Computed values

DFT-PBEsol gives chalcopyrite magnesium silicon phosphide (carriers: holes, per-atom: 0.1) a superconducting temperature with 0.1 holes per atom of 5.3 K, a superconducting temperature by anisotropic theory with 0.1 holes per atom of 6.1 K, an electron-phonon coupling λ with 0.1 holes per atom of 0.69 and a logarithmic mean energy of the phonons that couple with 0.1 holes per atom of 15.7 meV.
DFT-PBEsol gives aluminum antimonide (AlSb) (space group No. 223) (carriers: holes, per-atom: 0.1) (remark: the doped crystal may be unstable) a superconducting temperature with 0.1 holes per atom of 0.9 K, a superconducting temperature by anisotropic theory with 0.1 holes per atom of 0.9 K, an electron-phonon coupling λ with 0.1 holes per atom of 0.52 and a logarithmic mean energy of the phonons that couple with 0.1 holes per atom of 8.3 meV.
DFT-PBEsol predicts that chalcopyrite beryllium silicon nitride (space group No. 122) (carriers: holes, per-atom: 0.1) has a superconducting temperature with 0.1 holes per atom of 17.3 K, a superconducting temperature by anisotropic theory with 0.1 holes per atom of 18.6 K, an electron-phonon coupling λ with 0.1 holes per atom of 0.66 and a logarithmic mean energy of the phonons that couple with 0.1 holes per atom of 52.8 meV.
DFT-PBEsol predicts that cadmium diphosphide (CdP₂) (space group No. 33) (carriers: holes, per-atom: 0.1) has a superconducting temperature with 0.1 holes per atom of 16.4 K, a superconducting temperature by anisotropic theory with 0.1 holes per atom of 17.4 K, an electron-phonon coupling λ with 0.1 holes per atom of 1.21 and a logarithmic mean energy of the phonons that couple with 0.1 holes per atom of 14.7 meV.